First-principles data

formula; symmetry; system; theory; result
CaC2O4F2; #43; -; DFT-PBE; average volume per atom 14.9 Å³/atom
ScHfIr8; #38; ISPIN = 1; DFT-r2SCAN; E_form -0.59 eV per atom
Lu3Co4Al5; #6; -; DFT-r2SCAN; net magnetization 0.01 μ_B/atom
Pt2AcO4; I41/a; -; DFT-PBEsol; net magnetization 0.00 μ_B/atom
Ni3O4; #74; -; r2SCAN+U+rVV10; "maximum local magnetic moment 1.72 μ_B; volume magnetization μ0M 0.00 T; Fermi-level spin polarization magnitude 100 %; E(lowest non-FM order) − E(FM) -70 meV per magnetic atom"
CsNi2Te2; #139; -; DFT-r2SCAN; net magnetization 0.00 μ_B/atom
Cs3SbBr6; R-3c; -; DFT-HSE06; computed band gap 3.91 eV
TlCrO2; #11; -; r2SCAN+rVV10; bulk modulus K 40 GPa
KSnF5; #123; -; r2SCAN+rVV10; "crystallographic density Dx 3.38 g/cm3; decomposition energy ΔEd (compound minus competing phases) 20 meV per atom; energy of cohesion 4.15 eV per atom"
Re5OsC2; P-6m2; -; DFT-r2SCAN; E_form -0.06 eV per atom
Ag2MnGaO4; C2/m; -; DFT-r2SCAN; "computed volume deformation potential aV of the bandgap -0.35 eV; hydrostatic pressure coefficient of Eg 2.5 meV per GPa; computed dE_g^dir/d ln V -0.49 eV; increase in the magnetic moments when the cell volume grows by 1% 0.23 %"
FeF2; #122; start: HSE06; G0W0@HSE06; "G0W0 quasiparticle band gap with an HSE06 starting point 5.04 eV; minimum spin-conserving direct band gap (HSE06+G0W0) 5.25 eV; spin splitting of the conduction band edge (HSE06+G0W0) 0.00 eV; VBM exchange splitting ΔEex (G₀W₀/HSE06) 0.00 eV"
Mg2MnReO6; #146; -; DFT-r2SCAN; "crystallographic density Dx 6.06 g/cm3; energy of cohesion 5.40 eV per atom"
Ti5Be2B4; Immm; -; DFT-PBEsol; average volume per atom 10.7 Å³/atom
NaSrBiO3; #144; -; DFT-HSE06; computed band gap 3.55 eV
NaLi3Au2Bi2; #6; -; DFT-PBE; net magnetization 0.00 μ_B/atom